Calculated properties

compound & system & method & remark & energy relative to the rock-salt phase [meV per formula unit] \\
\hline
wurtzite MgO with 8 Be for Mg in 16 formula units & lowest arrangement found, stress-free & r²SCAN+rVV10 & not checked against measurements; the rock-salt cell is probably only metastable; the rock-salt cell is far from its ideal form; the wurtzite cell's phonons weren't tested & -248.8 \\